DFT-r2SCAN run on cubic VCo in Pm3̄m, No. 221 finished: Young modulus = 272 GPa
DFT-r2SCAN run on Cu2Sb-type Mn₂Sb finished: Young modulus = 50 GPa